compound & symmetry & case & method & remark & result \\
\hline
WO$_{2}$Br$_{2}$ & Pmma & - & rev-vdW-DF2 & doubtful & electron effective mass m* 0.38 m_0 \\
In$_{2}$AlBZrO$_{6}$ & R3m & - & HSE06@PBE & - & calculated minimum vertical band gap 3.255 eV \\
TiMo3CN3 & P3m1 & - & PET-MAD-S 1.6 (machine-learned potential) & - & compression modulus 257 GPa \\
Sb$_{2}$Te$_{3}$ & - & nanosheet & HSE & - & CBM depth below vacuum 4.13 eV \\